First-principles data

formula & space group & case & method & result \\
\hline
monoclinic Pb$_{6}$S$_{5}$Se & No. 12 & - & SevenNet-l3i5 (machine-learned potential) & lowest optical phonon frequency at Γ (imaginary shown as negative) 19.44 cm-1 \\
trigonal In$_{2}$Al$_{2}$NSb$_{3}$ & No. 156 & - & PET-MAD-S 1.6 (machine-learned potential) & bulk modulus 55 GPa \\
trigonal HfRuI$_{6}$ & No. 162 & +1.5% (0001) biaxial strain, out-of-plane dimension fixed & HISS & calculated E$_{g}$ 3.01 eV \\
tetragonal potassium tungstate & No. 121 & - & DFT (r2SCAN) & lowest optical phonon frequency at Γ (imaginary shown as negative) 66.21 cm-1; average high-frequency dielectric constant 2.035; long-wavelength index of refraction (isotropic average) 1.427; n$_{e}$ − n$_{o}$ 0.002 \\
monoclinic ordered Ta$_{0.5}$Nb$_{0.5}$V$_{5}$ & No. 12 & - & r2SCAN+D3(BJ) & volume per atom 13.8 Å^3/atom \\
monoclinic Hg$_{3}$MgSSe$_{3}$ & No. 6 & - & hybrid DFT (HSE06) & volume per atom 27.8 Å^3/atom \\
hexagonal selenium trioxide & No. 182 & - & hybrid DFT (HSE06) & calculated lowest direct band-gap energy E$_{dir}$ 0.313 eV \\
hexagonal V$_{3}$SnC$_{2}$ & No. 194 & with the lattice vectors of V$_{3}$AlC$_{2}$ & DFT-PBEsol & bulk resistivity at room temperature 31.0 micro-ohm cm \\
orthorhombic Hf$_{2}$AuB$_{2}$ & No. 65 & - & DFT-PBEsol & bulk modulus 189 GPa \\
Zr2P2O & C2/m & -2% biaxial strain in the (100) plane & DFT (r2SCAN) & electronic density of states near the Fermi level (within about 0.2 eV) 0.148 states/eV per atom; energy difference ΔE with respect to the unstrained lattice 11.04 meV per atom; half-trace of the in-plane stress tensor (compression negative) -4.848 GPa \\
orthorhombic SrCu$_{2}$O$_{4}$ & No. 53 & with the lattice vectors of CaCu$_{2}$O$_{4}$ & DFT (r2SCAN) & calculated lowest direct band-gap energy E$_{dir}$ 1.087 eV \\
Ti3Cu2 & I4/mmm & - & PET-OMat-S (machine-learned potential) & lowest optical phonon frequency at Γ (imaginary shown as negative) 149.0 cm-1 \\
tetragonal W$_{5}$Mo$_{4}$ & No. 139 & at 2.5 GPa & hybrid DFT (HSE06) & calculated E$_{g}$ 0.00 eV \\
tetragonal ZrPt$_{8}$ & No. 139 & - & GFN1-xTB (tight binding) & volume per atom 18.0 Å^3/atom \\
CdZnS2 & P-4m2 & at 0.5 GPa & DFT (r2SCAN) & ΔV/V -0.717 % \\
cubic ZrPdAgSn & No. 216 & - & AM05 & volume per atom 18.2 Å^3/atom \\